Simulation summary

crystal; symmetry; functional; result
KFeSeS; #5; r2SCAN+rVV10; formation energy -0.97 eV per atom
V2Rh5Pt; #38; DFT (r2SCAN); "interband ε2 (3 eV) 26; interband ε2 (5 eV) 7.6"
V6FePt; #200; DFT (r2SCAN); bulk modulus 212 GPa
Y6MnSb2; #189; r2SCAN+rVV10; "elastic constant (C11) 115 GPa; elastic constant (C12) 38.5 GPa; elastic constant (C13) 38.9 GPa; elastic constant (C33) 83.1 GPa; elastic constant (C44) 46.6 GPa"
K2Si4O9; P-1; DFT (r2SCAN); "elastic constant (C45) 3.1 GPa; elastic constant (C46) -2.4 GPa; elastic constant (C56) 1.4 GPa"
SrIr12B6; R-3m; DFT (r2SCAN); "nearest neighbours (Ir–B) 2.22 Å; nearest neighbours (Sr–B) 3.34 Å"
Ca2Rh3Si; #194; DFT (r2SCAN); formation energy -0.67 eV per atom
RbCmP4O12; C2/c; DFT (r2SCAN); "nearest neighbours (P–O) 1.48 Å; nearest neighbours (Cm–O) 2.43 Å; nearest neighbours (Rb–O) 2.88 Å"
Cs3RbCu2P2; #6; r2SCAN+rVV10; calculated band gap 0.88 eV
Pd4InGe; #62; DFT (r2SCAN); "nearest neighbours (Pd–Ge) 2.47 Å; nearest neighbours (Pd–In) 2.65 Å"
CsEuBr3; #62; r2SCAN+rVV10; "electron mass (along a) 0.35 m_e; electron mass (along b) 0.37 m_e; electron mass (along c) 0.39 m_e"
V3Fe2Al2; #166; DFT (r2SCAN); "log moment slope with log volume 5.33; hydrostatic bulk modulus 101 GPa"
CaOBr2; #8; r2SCAN shifted to the HSE06 gap; "refractive index at 589 nm (along b) 1.74; refractive index at 589 nm (at 20° from a) 1.76; refractive index at 589 nm (at 42° from c) 2.31"
antifluorite Rb2Te; #225; r2SCAN+rVV10; "mean Bader basin volume (Rb) 33.3 Å³; mean Bader basin volume (Te) 69.8 Å³"
Ba2Pt6GaSn; C2/m; DFT (r2SCAN); "nearest neighbours (Pt–Ga) 2.54 Å; nearest neighbours (Pt–Sn) 2.65 Å; nearest neighbours (Ba–Pt) 3.26 Å"
CoRh2Ga8; #12; DFT (r2SCAN); resistivity times mean free path along worst axis 22.2 ×10⁻¹⁶ Ω m²